Computed values

crystal	functional	remark	result	observed
cubic LaPb₃(110) on an orthorhombic Sc₂Se₃(001) substrate	r²SCAN+rVV10 with HSE06 band edges	this method failed a lab check: a barrier's change between two metals on one substrate	electron barrier height 0.17 eV; hole barrier height 1.08 eV	-
La₅Si₃/Si(001) interface, with segregated P	r²SCAN with HSE06 band edges	this method failed its lab check	electron barrier height 0.22 eV; hole barrier height 0.90 eV	-
Ni₂In/InGaAs₂(001) interface	r²SCAN with HSE06 band edges	this method failed its lab check	electron barrier height -0.02 eV; hole barrier height 0.54 eV	-
C49-TiSi2 on Si(110), with segregated B	r²SCAN with HSE06 band edges	this method failed its lab check	electron barrier height 0.56 eV; hole barrier height 0.56 eV	-
amorphous Si₀.₆Hf₀.₄O₂ deposited on 3C-SiC	r²SCAN with hybrid band edges	a learned potential made the glass; this method failed its lab check	conduction band offset (Si₀.₆Hf₀.₄O₂ relative to 3C-SiC) 2.93 eV; valence band offset (hole barrier) 2.829 eV	-
Nb₂CS₂/single-layer antimonene contact	r²SCAN+rVV10 with HSE06 band edges	this method failed a lab check: a barrier's change between two contacts, against spectra	electron barrier height 1.597 eV; hole barrier height -0.128 eV	-
hexagonal Tb(0001) on an orthorhombic Zr₃N₄(100) substrate	r²SCAN+rVV10 with HSE06 band edges	this method failed a lab check: a barrier's change between two metals on one substrate; 4f levels left out	electron barrier height 0.09 eV; hole barrier height 1.87 eV	-
Er₅Ga₃/AlN(0001) interface	r²SCAN with HSE06 band edges	this method failed its lab check; 4f levels left out	electron barrier height 2.45 eV; hole barrier height 3.16 eV	-
HfN/CdTe(001) interface	r²SCAN with HSE06 band edges	this method failed a lab check: a barrier's change between two contacts on one III–V crystal; this method failed a lab check: a barrier's change between two nitrides or other such compounds on Si or Ge	electron barrier height 0.36 eV; hole barrier height 0.88 eV	-
amorphous Ti0.6Y0.4O1.8 on monolayer WS2	r²SCAN with hybrid band edges	a learned potential made the glass; this method failed its lab check	conduction band offset (Ti₀.₆Y₀.₄O₁.₈ relative to WS₂) 1.082 eV; valence band offset (hole barrier) 1.915 eV	-
TiSi₂(001) (Cmcm) on a tetragonal PdSe(100) substrate	r²SCAN+rVV10 with HSE06 band edges	this method failed a lab check: a barrier's change between two metals on one substrate	electron barrier height 0.16 eV; hole barrier height 0.75 eV	-
Fm-3m ZrB12(110) on F-43m InAs(110)	r²SCAN+rVV10 with HSE06 band edges	this method failed a lab check: a barrier's change between two metals on one substrate	electron barrier height -0.42 eV; hole barrier height 0.71 eV	-
P63/mmc Os(0001) on Pn-3m SiC2N4(111)	r²SCAN+rVV10 with HSE06 band edges	this method failed a lab check: a barrier's change between two metals on one substrate	electron barrier height 2.77 eV; hole barrier height 2.80 eV	-
cubic Au(100) on an InSe(0001) (P6̄m2) substrate	r²SCAN+rVV10 with HSE06 band edges	this method failed a lab check: a barrier's change between two metals on one substrate	electron barrier height -0.02 eV; hole barrier height 1.12 eV	-
Ti/InP(001) interface	r²SCAN with HSE06 band edges	this method failed a lab check: a barrier's change between two contacts on one III–V crystal; this method failed a lab check: a barrier's change between two nitrides or other such compounds on Si or Ge	electron barrier height 0.17 eV; hole barrier height 1.16 eV	Ti on InP: Schottky barrier for electrons = 0.53 eV ((100) face, 300 K, n-type, chemically etched surface, Au/Ti contact, C-V), Schottky barrier for holes = 0.74 eV (p-type)
cubic ScAs(100) on a cubic ZnSe(110) substrate	r²SCAN+rVV10 with HSE06 band edges	this method failed a lab check: a barrier's change between two metals on one substrate	electron barrier height 1.18 eV; hole barrier height 1.16 eV	-
orthorhombic Ga(001) on a tetragonal BaO₂(001) substrate	r²SCAN+rVV10 with HSE06 band edges	this method failed a lab check: a barrier's change between two metals on one substrate	electron barrier height 2.76 eV; hole barrier height 1.09 eV	-
hexagonal WN(0001) on an orthorhombic BaI₂(001) substrate	r²SCAN+rVV10 with HSE06 band edges	this method failed a lab check: a barrier's change between two metals on one substrate	electron barrier height 1.00 eV; hole barrier height 2.89 eV	-
RhSi on Si(001), with segregated Pt	r²SCAN with HSE06 band edges	this method failed its lab check	electron barrier height 0.73 eV; hole barrier height 0.39 eV	-
Nb(110) on CuAlO2(01−12) (delafossite structure)	r²SCAN+rVV10 with HSE06 band edges	-	electron barrier height 1.93 eV	-
Pm-3m ZrRh3(111) on P-1 Mg2V2O7(001)	r²SCAN+rVV10 with HSE06 band edges	this method failed a lab check: a barrier's change between two metals on one substrate	electron barrier height 0.53 eV; hole barrier height 3.69 eV	-
Pm-3m SrMg(100) on P21/c Ba2Bi2O5(011)	r²SCAN+rVV10 with HSE06 band edges	this method failed a lab check: a barrier's change between two metals on one substrate	electron barrier height -0.03 eV; hole barrier height 2.76 eV	-
VN/GaN(0001) interface	r²SCAN with HSE06 band edges	this method failed its lab check	electron barrier height 1.04 eV; hole barrier height 2.12 eV	-
TaPt₃/Ge(110) interface	r²SCAN with HSE06 band edges	this method failed its lab check	electron barrier height 0.54 eV; hole barrier height 0.11 eV	-
P63/mmc Cr2AlC(0001) on P63mc AlN(11-20)	r²SCAN+rVV10 with HSE06 band edges	this method failed a lab check: a barrier's change between two metals on one substrate	electron barrier height 3.04 eV; hole barrier height 2.61 eV	-
Hf₃Si₂/InGaAs₂(001) interface	r²SCAN with HSE06 band edges	this method failed a lab check: a barrier's change between two contacts on one III–V crystal; this method failed a lab check: a barrier's change between two nitrides or other such compounds on Si or Ge	electron barrier height -0.13 eV; hole barrier height 0.65 eV	-
Al₂O₃(011̄2) (corundum structure) covered by Mo(110)	r²SCAN+rVV10 with HSE06 band edges	-	electron barrier height 3.68 eV	-
cubic YPd₃(100) on a cubic GeTe(100) substrate	r²SCAN+rVV10 with HSE06 band edges	this method failed a lab check: a barrier's change between two metals on one substrate	electron barrier height 0.49 eV; hole barrier height -0.21 eV	-
Si₃N₄(101̄0) (β-silicon nitride structure) covered by CuPd(110)	r²SCAN+rVV10 with HSE06 band edges	-	electron barrier height 3.83 eV	-
Ti₃Pt/CdSe(0001) interface	r²SCAN with HSE06 band edges	this method failed its lab check	electron barrier height -0.46 eV; hole barrier height 1.87 eV	-
NiGa on InGaP2(110)	r²SCAN with HSE06 band edges	this method failed a lab check: a barrier's change between two contacts on one III–V crystal; this method failed a lab check: a barrier's change between two nitrides or other such compounds on Si or Ge	electron barrier height 0.82 eV; hole barrier height 0.92 eV	-
ZrSi on Si(001), with segregated Pt	r²SCAN with HSE06 band edges	this method failed its lab check	electron barrier height 0.61 eV; hole barrier height 0.51 eV	-